Within PBEsol, a neutral Sb vacancy (3-fold site) in KV3Sb5 (P6/mmm) (27-atom cell, from the pure elements) is found to have a defect formation energy of 1.07 eV.
The (10-10) surface of hexagonal ZrNiAl (#189) (film thickness 11.8 Å) was studied in PBEsol, where its surface energy equals 2.32 J/m2.